According to PBEsol+DMFT, the (112̄0) face of trigonal RbFeO₆I (P312) (5.0 Å thick film) has a largest lasting moment of a d shell in the paramagnet of 3.736 μB and a largest instantaneous moment of a d shell of 3.861 μB.

At the PBEsol+DMFT level, In incorporated on the Zn sublattice in tetragonal YRu₂Zn₂C (P4/mmm) (doped with 25% indium) shows a largest lasting moment of a d shell in the paramagnet of 0.060 μB and a largest instantaneous moment of a d shell of 1.473 μB.

According to PBEsol+DMFT, Sn incorporated on the Fe sublattice (next to 8 Fe) in cubic Fe₁₁Si₅ (Pm3̄m) (doped with 9.09% tin) has a largest lasting moment of a d shell in the paramagnet of 2.429 μB and a largest instantaneous moment of a d shell of 2.669 μB.

At the PBEsol+DMFT level, the (1 1 0) face of tetragonal Fe₂Ni₃Cu (P4/mmm) (5.3 Å thick film) shows a largest lasting moment of a d shell in the paramagnet of 2.722 μB and a largest instantaneous moment of a d shell of 2.871 μB.